| formula | symmetry | system | method | remark | result | experiment |
|---|---|---|---|---|---|---|
| PbCu2O3 | Pmmn | - | MS0 | - | density of states within about 0.4 eV of the Fermi level 0.307 states/eV per atom | - |
| TaMnSe5 (tantalum manganese selenide) | P2_1/m | +1.5% uniaxial strain along [010] | HSE06 | not the ground state | density of states within about 0.4 eV of the Fermi level 0.172 states/eV per atom; spin polarisation near the Fermi level 69.03 %; largest spin moment on one atom 4.092 μB | - |
| intermetallic Au8Zn2Tl | C2/m | - | HISS | - | density of states within about 0.4 eV of the Fermi level 0.220 states/eV per atom | - |
| Mg6MnAs2 | P-62c | - | r2SCAN | not the ground state | density of states within about 0.4 eV of the Fermi level 0.429 states/eV per atom; spin polarisation near the Fermi level -61.78 %; largest spin moment on one atom 4.060 μB; energy relative to the P-62m order with 50% unlike pairs 58.38 meV/atom | - |
| Fe2WMoS8 (iron tungsten molybdenum sulfide) | Imm2 | - | r2SCAN+D3(BJ) | - | density of states within about 0.4 eV of the Fermi level 0.262 states/eV per atom; spin polarisation near the Fermi level 37.64 %; largest spin moment on one atom 2.171 μB | - |
| Nb7W6O30 (niobium tungsten oxide) | P3 | - | vdW-DF3-opt1 | - | density of states within about 0.4 eV of the Fermi level 0.412 states/eV per atom | - |
| intermetallic NpSn3 | P4/mmm | - | HISS | - | density of states within about 0.4 eV of the Fermi level 0.383 states/eV per atom; largest spin moment on one atom 3.844 μB | NpSn3 (Pm-3m): ordered moment 0.28 μB (for Np) |
| intermetallic Cu3AgAl3 | P1 | P1 order with 42% unlike pairs | AM05 | - | density of states within about 0.4 eV of the Fermi level 0.288 states/eV per atom | - |
| La2CoPtGa4Al8 | I4/mmm | - | AM05 | - | density of states within about 0.4 eV of the Fermi level 0.275 states/eV per atom | - |
| AgCu2Al3In | Amm2 | - | LDA | - | density of states within about 0.4 eV of the Fermi level 0.364 states/eV per atom | - |
| Ba3NiRu2Ir3As6 | F222 | -1.2% biaxial strain in the (100) plane | HISS | - | density of states within about 0.4 eV of the Fermi level 0.409 states/eV per atom | - |
| AgCrF5 (silver chromium fluoride) | Immm | no spin | PBEsol | doubtful: the average over energy may be far from the value at the Fermi level itself, and can even change the other way | density of states within about 0.4 eV of the Fermi level 1.041 states/eV per atom | - |
| Sr3Cu2Fe2O5S2 | I4/mmm | +2% biaxial strain in the (001) plane, other dimensions held | PBEsol | - | density of states within about 0.4 eV of the Fermi level 0.342 states/eV per atom; spin polarisation near the Fermi level -23.35 %; largest spin moment on one atom 3.186 μB; energy relative to the unstrained cell 8.414 meV/atom; mean in-plane stress, positive in tension 4.989 GPa | - |
| USbBi | P4/nmm | +3.6% biaxial strain in the (001) plane | LDA (VWN) | - | density of states within about 0.4 eV of the Fermi level 2.460 states/eV per atom; largest spin moment on one atom 2.070 μB | - |
| Ti10ON | P-1 | +2% uniaxial strain along [001], other dimensions held | r2SCAN | - | density of states within about 0.4 eV of the Fermi level 0.795 states/eV per atom; energy relative to the unstrained cell 4.716 meV/atom; uniaxial stress, positive in tension 4.835 GPa | - |
| Al6N3P2As | Pmm2 | at 4 GPa | PBEsol | - | density of states within about 0.4 eV of the Fermi level 0.151 states/eV per atom | - |
| Ta2Re2STe7 | P3m1 | on the lattice of V2Re2STe7 | PBEsol | - | density of states within about 0.4 eV of the Fermi level 0.756 states/eV per atom; spin polarisation near the Fermi level 5.13 %; largest spin moment on one atom 0.334 μB | - |
| intermetallic TiTa2NiAl8 | Pmm2 | - | PBEsol | - | density of states within about 0.4 eV of the Fermi level 0.491 states/eV per atom | - |
| Sc4SbTe3 | Cmmm | - | PBEsol | - | density of states within about 0.4 eV of the Fermi level 0.648 states/eV per atom; energy relative to the I4/mmm order 0.210 meV/atom | - |
| MoWSi4 (molybdenum tungsten silicide) | P4/nmm | - | WC | - | density of states within about 0.4 eV of the Fermi level 0.110 states/eV per atom | - |
| Hf2Zr3Se4Te6 | Cm | -4.5% uniaxial strain along [100] | HSE06+D3(BJ) | - | density of states within about 0.4 eV of the Fermi level 0.125 states/eV per atom | - |
| intermetallic Y3Cd2Al7 | R-3m | - | r2SCAN | - | density of states within about 0.4 eV of the Fermi level 0.334 states/eV per atom | - |
| C12H8N2Te4 | P-1 | - | r2SCAN+D3(BJ) | - | density of states within about 0.4 eV of the Fermi level 0.086 states/eV per atom; shear modulus (Hill average) 9.19 GPa; Young's modulus (Hill average) 23.81 GPa; Poisson's ratio (Hill average) 0.296 | - |
| NbMo3SSe7 | P3m1 | +1.6% biaxial strain in the (0001) plane | rVV10 | - | density of states within about 0.4 eV of the Fermi level 0.251 states/eV per atom; energy relative to the unstrained cell 6.449 meV/atom; mean in-plane stress, positive in tension 2.946 GPa | - |